Calculated properties

Crystal & Symmetry & Theory & Result \\
\hline
CrPdRh2 & P4/mmm & DFT (r2SCAN) & nearest neighbours (Cr–Rh) 2.61 Å; nearest neighbours (Pd–Pd) 2.70 Å \\
Ba$_{3}$O$_{6}$Sb & R$\bar{3}$ & hybrid DFT (HSE06) & calculated band gap 0.5 eV \\
CeK$_{2}$SnTe$_{4}$ & P2/m & r2SCAN+rVV10 & states at Fermi level with spin-orbit coupling 0.60 per eV per atom \\
C7H8ClNO & P21/c & r2SCAN+rVV10 & volume 10 Å³/atom \\
AlCu$_{4}$Zn$_{4}$ & I4/mmm & DFT (r2SCAN) & width of hyperbolic range 0.00 eV; mean interband ε2 from 800 to 2500 nm 14 \\
BaSb$_{2}$Se$_{4}$ & P2$_{1}$/c & hybrid DFT (HSE06) & calculated least direct gap 1.87 eV; calculated band gap with spin-orbit coupling 1.57 eV; calculated least direct gap with spin-orbit coupling 1.81 eV \\
CaEuPb2 & P4/mmm & DFT (r2SCAN) & absorption of a small sphere in water (400 to 700 nm) 25 μm²/μm³; absorption of a small sphere in water (700 to 1350 nm) 4.8 μm²/μm³ \\
CNb$_{2}$Sn MAX phase & P6$_{3}$/mmc & DFT (r2SCAN) & interband ε2 (3 eV) 17; interband ε2 (5 eV) 13 \\
C$_{4}$N$_{3}$Na & P$\bar{1}$ & DFT (r2SCAN) & hole mass (at 2° from a) 4.1 m_e; hole mass (at 11° from [011]) 9.1 m_e; hole mass (at 6° from [01−1]) 24 m_e \\
F$_{6}$GaPdTl & P312 & DFT (r2SCAN) & mean Bader charge (Tl) 0.94 e; mean Bader charge (Pd) 1.31 e; mean Bader charge (Ga) 2.18 e; mean Bader charge (F) -0.74 e \\
Ca$_{2}$F$_{8}$Mo & C2/m & r2SCAN+U & field gradient Vzz (Ca) 2.17 ×10²¹ V/m²; field gradient's asymmetry (Ca) 0.26; quadrupole coupling size (Ca) 2.14 MHz; highest NQR line (Ca) 0.455 MHz; field gradient Vzz (Mo) -12.5 ×10²¹ V/m²; field gradient's asymmetry (Mo) 0.82 \\
NSc$_{2}$ & R$\bar{3}$m & DFT (r2SCAN) & absorption of a small sphere in water (400 to 700 nm) 24 μm²/μm³; absorption of a small sphere in water (700 to 1350 nm) 9.2 μm²/μm³ \\
InPd$_{8}$ & I4/mmm & DFT (r2SCAN) & nearest neighbours (Pd–Pd) 2.77 Å; nearest neighbours (Pd–In) 2.79 Å \\
HfIr$_{2}$Mn & Pmmm & DFT (r2SCAN) & calculated band gap with spin-orbit coupling 0.00 eV \\
Li2BaGeTe4 & I-42m & r2SCAN+rVV10 shifted to the HSE06 gap & refractive index at long wavelengths 2.61; electronic permittivity 6.81; refractive index at 589 nm 2.96; birefringence at long wavelengths 0.069; birefringence at 589 nm 0.094; onset of direct absorption at 1 per μm 2.09 eV \\
MgMn$_{2}$O$_{12}$Sb$_{4}$ & P1 & r2SCAN+U & elastic constant (C44) 47.3 GPa; elastic constant (C55) 63.6 GPa; elastic constant (C66) 45.1 GPa; elastic constant (C14) -8.1 GPa; elastic constant (C15) -13.5 GPa; elastic constant (C16) 25.3 GPa \\